First-principles data

Tb-doped polar orthorhombic HfO2 (Pca2₁) with Tb on 12.5% of cation sites and charge-compensating vacancies on 3.12% of O sites, zero pressure, one Hf28Tb4O62 SQS by r2SCAN+rVV10 => mean bond length of Hf 2.125 Å
perovskite (SrHfO3)_8 cell with La occupying 1 and Li occupying 1 of the Sr positions, lowest-energy ordering sampled, stress-free Pm structure by r2SCAN+rVV10 (remark: not checked against measurements) => mean bond length of Hf 2.078 Å, shortest bond of Hf 2.037 Å, effective coordination number of Hf 6, largest displacement of Hf from its ideal site 0.08 Å, largest displacement of O from its ideal site 0.52 Å